dissociation of adsorbed CH3N into adsorbed CH3 and N on Mo(111) | r2SCAN+rVV10//rev-vdW-DF2 (remark: the same calculation in rev-vdW-DF2 missed its lab check) | forward activation barrier from the adsorbed reactant 1.13 eV